Calculated properties

r2SCAN+rVV10 gives the (110) surface of PaCl5 [C2/c] (ending in Cl over Cl and Cl) a mean of the two principal surface stresses (tension positive) of 0.0 N/m.